Computed values

With DFT (r2SCAN), we obtain for a near-interface Si vacancy in SiO₂/Si₀.₇₅Ge₀.₂₅(110) with the Si₀.₇₅Ge₀.₂₅ strained to match Si (4.5 angstroms inside the Si₀.₇₅Ge₀.₂₅ from interface 2, at a site with 1 Ge and 3 Si bonds) (remark: one site in one model; one charge is only metastable; a broken-symmetry spin state; the same calculation in HSE06 missed its lab check) an energy of the +1/0 transition level relative to the valence-band edge of Si₀.₇₅Ge₀.₂₅ of -0.36 eV. Calculations on the Si adatom on Si/Zr-terminated C49 ZrSi2(001) (ideal cut) with RPBE (remark: the same calculation in r2SCAN missed its lab check on pure metals' adatoms; a lower path may exist; this ideal face wouldn't be stable in equilibrium) yield a hopping barrier across [100] of 1.77 eV and a diffusion barrier across [100] measured from the lowest-energy metastable state on the pathway of 1.45 eV. With r²SCAN on HSE06 geometries, we obtain for Hᵢ in β-trisilicon tetranitride (charge 0, spin 1/2, about C3h symmetry, nucleus: Si with 4 N at 1.73 to 1.74 Å, 3.06 Å from the atom with the most spin, mean of 6 alike) (remark: this charge is never the stable one) a Voronoi atomic spin population ρ of 0.000 electrons. Calculations on Zr substituting for Al at the 180° domain wall on (10-10) in wurtzite AlN (IDB* zigzag inversion boundary, net charge +1 on the defect, defect density on the wall 1 per 93 Å²) with r²SCAN on r²SCAN+rVV10 geometries (remark: not checked against measurements; uncorrected for its images' field, which can attract the wall) yield an E_bind (defect–wall, positive when attractive) of 0.017 eV and a magnitude of the defect energy difference between the two domains of 0.000 eV.